First-principles data

Ga4Al3As7 (space group P1), Ge replacing Ga (Ge_Ga) (site 2 of 2), sublattice concentration 1/8
functional: DFT-PBEsol
calculated widest DOS gap near the Fermi level EF: 0.692 eV
calculated HOMO-LUMO gap: 0.000 eV

MnCo2CuN (space group P2/m), Ag replacing Cu (Ag_Cu), sublattice concentration 1/6
functional: DFT (r2SCAN)
DOS within ~0.4 eV of EF: 0.548 states/eV per atom
spin polarisation in the vicinity of the Fermi level: -55.24 %
total magnetization of the cell: 39.82 μB
highest spin moment of any atom: 3.278 μB

Cs2CaZn2Se3S (space group Cm)
functional: DFT-PBEsol
aggregate shear-wave velocity VS: 1.942 km s⁻¹
θD^el: 211.5 K

Nb6C3N (space group R3), P replacing C (P_C) (site 1 of 3), sublattice concentration 1/12
functional: r²SCAN+SOC
energy of substitution: 1.1 eV

MgVO3 (space group Cmcm), Mo replacing Mg (Mo_Mg), dopant: Mo, 25%
functional: DD-r²SCANH
calculated HOMO-LUMO gap: 2.527 eV
total magnetization of the cell: 6 μB
highest spin moment of any atom: 2.395 μB

Ti3GaN (space group P4/mbm)
functional: DFT (r2SCAN)
heat of formation: -1.1 eV atom⁻¹

CsPb2F5 (space group I4/mmm)
functional: DFT (LDA)
remark: doubtful: it includes the strain energy of another functional's geometry
heat of formation: -2.6 eV atom⁻¹

Pb3Sn2Se2Te3 (space group C2/m), (100) face, 12.7 Å thick film
functional: DFT (LDA)
ionisation energy: 4.6 eV

Hf3Si (space group Pm-3m), (111) face, 12.2 Å thick film
functional: DFT (LDA)
DOS within ~0.2 eV of EF: 1.044 states/eV per atom

6H-BaFeO3, neutral vacant Fe site (Va_Fe) (site 1 of 2), 30-atom supercell
functional: DFT (r2SCAN)
average displacement of first-nearest-neighbor atoms away from the defect site: 0.149 Å
largest displacement of a host atom: 0.165 Å

Ga4AlP4Sb (space group Cm), (010) face, 7.9 Å thick film
functional: HISS+SOC
calculated lowest direct bandgap: 2.249 eV

Pt2PdAl (space group P4/mbm), Zn substituting for Al, 1 in 8
functional: rev-vdW-DF2
DOS within ~0.4 eV of EF: 0.578 states/eV per atom

Ag12GaSn3 (space group P4/mmm), neutral vacant Ag site (Va_Ag) (site 1 of 5), 32-atom host supercell, chemical potentials taken from the elemental phases
functional: r²SCAN+SOC
remark: doubtful: it includes the strain energy of another functional's geometry
defect formation enthalpy ΔHf: 0.7 eV

Ta2WMoS8 (space group P-6m2)
functional: DFT (LDA)
DOS within ~0.4 eV of EF: 0.342 states/eV per atom

Rh2AgSi (space group P4/mmm), Al substituting for Si, 1 in 8
functional: hybrid DFT (HSE06)
DOS within ~0.4 eV of EF: 0.346 states/eV per atom

Mn4RhCo3 (space group I4/mmm), neutral vacant Co site (Va_Co) (site 1 of 2), 32-atom supercell
functional: PBEsol+DMFT
max. long-lived d moment (PM state): 3.542 μB
largest instantaneous d-electron local moment: 3.708 μB